First-principles data

formula, space group, case, method, remark, vacuum work function [eV], measured
rock-salt SnTe, Fm-3m, "(110) surface, 6.8 Å film", hybrid DFT (HSE06), -, 4.55, "SnTe (cubic, Fm-3m): work function 5.4 eV (298 K)"
rhombohedral Au1 Pd1, "R-3m, no. 166", "(11-20)-oriented surface, 7.2 Å thick film", DFT-PBE, -, 4.90, -
ZrTi3VN5, I4mm, "(110) surface, 6.5 Å film", DFT (r2SCAN), doubtful, 2.85, -
orthorhombic C1 Se1 Ta2, "Imm2, no. 44", "(010)-oriented surface, 6.4 Å thick film", DFT (LDA), -, 4.99, -
orthorhombic lanthanum titanium trioxide, -, "(001)-oriented surface, 8.3 Å thick film", DFT-PBEsol, -, 2.69, -
InGaSSe, -, "Ge substituting for Ga in a sheet, 1 in 9", DFT-PBE, doubtful, 4.92, -
orthorhombic Mo1 W3, "Cmmm, no. 65", "(010)-oriented surface, 4.5 Å thick film", DFT-PBEsol, -, 4.62, -
orthorhombic B2 Co1 Ni3, "Fmm2, no. 42", "(110)-oriented surface, 5.4 Å thick film", DFT-PBEsol, -, 4.64, -
cubic Ni1 P1 V1, "F-43m, no. 216", "(110)-oriented surface, 3.8 Å thick film", DFT-PBEsol, -, 4.37, -
trigonal Al1 In2 P2 Sb1, "P-3m1, no. 164", "(11-20)-oriented surface, 7.6 Å thick film", DFT-PBEsol, -, 5.05, -
phi-AgIn2, "I4/mcm, no. 140", "(101)-oriented surface, 8.9 Å thick film", PW91, -, 3.77, -
orthorhombic Ag1 Cu2 Sn1, "Cmcm, no. 63", "(001)-oriented surface, 6.6 Å thick film", DFT (LDA), -, 4.89, -